Ti2Rh2Co3Ni (Fmmm) (+1.2% uniaxial strain along [001]) was studied in PBEsol, where its density of states N(E) averaged over approximately EF ± 0.2 eV equals 1.136 states/eV per atom, its strain-induced change in total energy equals 1.332 meV per atom and its uniaxial tensile stress (negative in compression) equals 2.761 GPa. Within r²SCAN, ordered Mg0.75Zn0.25Se0.25Te0.75 (Pm) is found to have a formation energy of -1.00 eV/atom. Ti2ZnAl (P4/mmm) was studied in HSE06 (remark: without LO-TO splitting), where its maximum zone-center phonon frequency (no LO-TO splitting) equals 307 cm-1. Within WC, CaFeC (P4/nmm) is found to have a calculated electronic band gap of 0.00 eV. Hf2CN (P63/mmc) was studied in PBEsol, where its intrinsic resistivity at 300 K equals 35.2 μΩ cm. Al3PAs2 (I-4m2) was studied in GFN1-xTB (tight binding), where its bulk modulus B0 equals 68 GPa. Within r2SCAN+rVV10, Pd2AgAs (Fm-3m) is found to have a density of states N(E) averaged over approximately EF ± 0.2 eV of 0.382 states/eV per atom and an average Fermi velocity of 7.119 10⁵ m/s. Cu2CoI4 (I-42m) was studied in HISS, where its volume per atom equals 32.0 Å3/atom. GaAl2As3 (C222) was studied in PBEsol, where its formation energy equals -0.39 eV/atom. Within MS-B86bl, HfTaAl4 (F-43m) is found to have a density of states N(E) averaged over approximately EF ± 0.2 eV of 0.456 states/eV per atom. LaCeIr2Ga6 (Amm2) was studied in HISS, where its density of states N(E) averaged over approximately EF ± 0.2 eV equals 0.526 states/eV per atom. CaPtPb2O6 (Cmmm) (+1.5% uniaxial strain along [100]) was studied in HSE06, where its strain-induced change in total energy equals 1.883 meV per atom and its uniaxial tensile stress (negative in compression) equals 2.915 GPa. Within PET-OMAD-S (machine-learned potential), Mg2CdZnSe4 (Amm2) is found to have a minimum optical phonon frequency ω_min at the Γ point (imaginary modes negative) of 33.02 cm-1. Within PBEsol, Ba8NiPt3 (R-3m) is found to have a formation energy of -0.44 eV/atom. KVOBr3Cl (P1) was studied in HSE06, where its calculated electronic band gap equals 1.98 eV. zinc-blende MgTe was studied in r²SCAN, where its orientation-averaged phonon thermal conductivity at 300 K equals 18.70 W/(m K) and its κl,avg (300 K, no isotope scattering) equals 19.80 W/(m K).